DFT results

| Compound | Space group | Functional | Result |
|---|---|---|---|
| chromium titanium hafnium nitride CrTiHfN3 | Imm2, No. 44 | DFT-r2SCAN | magnetization M 0.37 μB/atom |
| TiNi3Al2 intermetallic | P-3m1, No. 164 | PET-OMat-S (machine-learned potential) | bulk elastic modulus 159 GPa |